Calculated properties

According to DFT (PBEsol), ErSi₂ [P6/mmm] (remark: not the ground state) has a theoretical density of 6.959 g cm⁻³, an average nearest-neighbor distance ⟨d_NN⟩ of 2.550 Å, a unit cell dimension a of 4.024 Å, a cell parameter along the c axis of 3.801 Å and an Er-site bond length averaged over the 12 nearest neighbours of 3.002 Å. In experiments on it, the density is 7.257 g/cm³ (X-ray) and a = 3.78 Å (hexagonal).